compound  space group  method  result
orthorhombic Ag₅Ga₄  Immm  r2SCAN  ε1 at 633 nm -27; imaginary part of the relative permittivity at 633 nm 20
LiTiV2O6  P1  HSE06  theoretical min. direct gap 2.27 eV
orthorhombic C₄H₁₂Cl₄N₂Pt  Cmce  r2SCAN+rVV10  energy separation ΔE to the next valence band 0.00 eV
trigonal Bi₂Mg₄O₉  P3̄c1  r2SCAN  rate of change of the band gap with pressure 31.8 meV/GPa; theoretical V(dE_g/dV) -4.46 eV; theoretical volume deformation potential of the minimum direct band gap -4.40 eV; inverse volume compressibility 140 GPa
BaMg2GaGe  I4mm  r2SCAN  wavelength of the dip in reflectivity 510 nm; reflectivity at the dip wavelength 43 %
orthorhombic H₃PO₃  Pna2₁  r2SCAN+rVV10  energy above hull (E_hull) 6 meV per atom; cohesion energy 4.13 eV atom⁻¹; mass density 1.96 g/cm^3
hexagonal Ba₂Mg₂GeSi  P6̄m2  r2SCAN  compression modulus 36 GPa
tetragonal TiMnCu₄Al₂  P4/mmm  r2SCAN  wavelength of the dip in reflectivity 530 nm; reflectivity at the dip wavelength 45 %